First-principles data

| crystal | case | functional | remark | length of the breaking Al-C bond in the transition state [Å] | magnitude of the TS imaginary frequency with the slab atoms held fixed [cm^-1] | q_Bader(ads) at the TS [e] | E_ZPE(TS) − E_ZPE(IS) [eV] |
|---|---|---|---|---|---|---|---|
| Al(C2H5)3* → Al(C2H5)2* + C2H5* on C2H5-precovered (4.0 nm⁻²) Al/Rh-terminated RhAl(110) | lateral cell area: 1.01 nm² | rev-vdW-DF2 | the barrier may be too high, as the path starts above the reactants' lowest state; the layer rearranges into a higher form than its reference, and a lower one may exist; the saddle is mainly another motion than the bond's breaking | 2.16 | 80 | 0.12 | 0.00 |
| step Al(CH3)2Cl* → Al(CH3)Cl* + CH3* on the (110) surface of NiAl, Al/Ni-terminated, precovered with 1.2 iPr-dad per nm² | 1.64 nm² cell, iPr-dad: 1,4-diisopropyl-1,4-diazabutadiene | rev-vdW-DF2 | - | 2.86 | 67 | -0.01 | -0.02 |